First-principles data

1. Bi$_3$Sb$_2$Te (space group P$\bar{3}$m1, No. 164): HSE06 ΔH$_f$ 0.01 eV atom⁻¹
2. TiNbSi2As2 (space group P4mm): MS1 ΔH$_f$ -0.59 eV atom⁻¹
3. Ti$_4$ZrC$_4$ (space group I4/m, No. 87): MACE-MPA-0 (machine-learned potential) ΔH$_f$ -0.83 eV atom⁻¹
4. Ti$_4$Pt$_4$In$_2$BiSb (space group I$\bar{4}$, No. 82): vdW-DF3-opt2 ΔH$_f$ -0.66 eV atom⁻¹